compound & space group & system & theory & remark & result \\
\hline
Na$_{2}$PtS$_{2}$ & Cmc2$_{1}$, No. 36 & - & HSE06 & - & calculated energy band gap 2.26 eV \\
Bi$_{2}$CuRbTe$_{4}$ & Cmcm, No. 63 & - & r²SCAN+rVV10 & - & mean atomic volume 33.5 Å³ per atom \\
CsPrTe2 & R-3m & - & PBE & 4f levels left out & calculated E$_{g}$ (direct) 0.17 eV \\
Cl$_{6}$FeLiTl$_{2}$ & P4/mbm, No. 127 & transition: Néel & r²SCAN linear response, Monte Carlo & - & Néel temperature from linear-response theory 224 K \\
Sr3MoO6 & P-31c & - & r²SCAN & - & net spin moment 0.00 μ_B/atom \\
B$_{2}$KO$_{6}$Ta & R$\bar{3}$c, No. 167 & - & r²SCAN & - & B$_{0}$ 59 GPa \\
Fe$_{2}$LuSi$_{2}$ & I4/mmm, No. 139 & ISPIN = 1 & r²SCAN & - & crystal density 8.01 g/cm³; cohesive energy (E$_{coh}$) 5.07 eV per atom; density of states at the Fermi level 0.74 per eV per atom \\
MnO$_{4}$Sb & P$\bar{1}$, No. 2 & - & r²SCAN+rVV10 & - & crystal density 6.14 g/cm³; formation energy with respect to competing phases 19 meV per atom; cohesive energy (E$_{coh}$) 4.77 eV per atom \\
Zn3Fe2O6 & R3m & - & r²SCAN+U & - & energy lowering from the trial's own spin structure to the most stable one found, whether collinear or non-collinear 12.8 meV per magnetic atom; noncollinear stabilization energy with the crystal structure held fixed 12.6 meV per magnetic atom; angle between the nearest non-collinear spins 120 °; E(lowest collinear) − E(noncollinear) 11.0 meV per magnetic atom; noncoplanar energy gain ΔE vs. the lowest collinear or coplanar spin arrangement 0.0 meV per magnetic atom; E$_{FM}$ − E$_{min}$ (minimum over collinear and non-collinear orders) 153 meV per magnetic atom \\
BaCo$_{2}$KO$_{4}$ & I$\bar{4}$, No. 82 & - & r²SCAN+U & - & largest local moment 2.79 μB; spontaneous magnetization 0.10 T; ferromagnetic stabilization energy relative to the lowest competing magnetic order -117.1 meV per magnetic atom \\
Be$_{2}$CaN$_{2}$ & P$\bar{3}$m1, No. 164 & - & r²SCAN & - & calculated energy band gap 2.33 eV \\
F$_{5}$Fr$_{2}$OTa & Cmc2$_{1}$, No. 36 & - & r²SCAN+rVV10 & - & net spin moment 0.00 μ_B/atom \\
MnSb$_{2}$Ti & P$\bar{3}$m1, No. 164 & - & PBE & - & modulus of elasticity in shear 40 GPa; tensile modulus 101 GPa \\
AlMg$_{3}$NaS$_{5}$ & P1, No. 1 & - & r²SCAN+rVV10 & - & crystal density 2.65 g/cm³; cohesive energy (E$_{coh}$) 4.09 eV per atom \\
β-Mn$_{2}$O$_{7}$V$_{2}$ & - & - & DFT (HSE06) & - & HSE06 band gap before the G0W0 quasiparticle correction 2.17 eV \\
Sillén-type BaBiBrO$_{2}$ & - & - & HSEsol & - & calculated E$_{g}$ (direct) 4.25 eV; crystal density 6.81 g/cm³ \\